Calculated properties

Within DFT-r2SCAN, ordered Ga0.75Al0.25P0.25As0.75 (R3m) is found to have a cell volume per atom of 22.1 Å^3/atom.
ordered CdMnSe0.5Te1.5 (P3m1) (on the lattice of Cd2Zn2SeTe3) was studied in PET-OMat-S (machine-learned potential) (remark: without LO-TO splitting), where its highest optical phonon frequency at Γ equals 201 1/cm.